[r2SCAN meta-GGA] SrLaCuMnO6 [Cm]: magnetic moment per atom = 0.00 μB/atom
[r2SCAN meta-GGA] cubic SrMoO3 [Pm-3m]: magnetic moment per atom = 0.00 μB/atom